DFT results

| crystal | symmetry | method | mean hole effective mass m_h* [m₀] |
|---|---|---|---|
| Mg4O7Zn3 | I4/mmm | r2SCAN, without spin-orbit coupling, averaged at 300 K, over all directions | 1.05 |
| Ag2SnF6 | P-31m | r2SCAN+rVV10, averaged at 300 K | 5.19 |